Computed values

With AM05, we obtain for TiAlRu2 (space group C2/m) a N(E) within ~0.4 eV of EF of 0.644 states/eV per atom.

Calculations on LuWN3 (space group R3c) with DFT-PBEsol yield an ε(0) of 64.2.

With DFT-r2SCAN, we obtain for Ca6AgAuIn4 (space group I4/mmm) an atomic volume of 26.9 Å³ per atom.

Calculations on Rb2PbCd2Se4 (space group C2/m) with r2SCAN+rVV10 yield an atomic volume of 30.7 Å³ per atom.

Calculations on YNbN2 (space group P63/mmc) (+3% biaxial strain in the (0001) plane) with HISS yield an atomic volume of 12.5 Å³ per atom.

Calculations on Ba3Zr2SnO9 (space group P-3m1) with PET-OMAD-S (machine-learned potential) (remark: without LO-TO splitting) yield a highest optical phonon frequency at Γ of 760 1/cm.

Calculations on SiGeN2O (space group P1) with r2SCAN+D3(BJ)-ATM yield an ε(0) of 7.0.

Calculations on Ga2BiSbS4 (space group P2) with optB88-vdW (remark: doubtful: it includes the strain energy of another functional's geometry) yield an energy relative to the composition-weighted average of GaBiS2 and GaSbS2 in their P2/c forms of -0.819 meV per atom.